DFT results

PBE predicts that beryllium copper oxide (Be3CuO4) (#38) has a net magnetization of 0.12 μB per atom.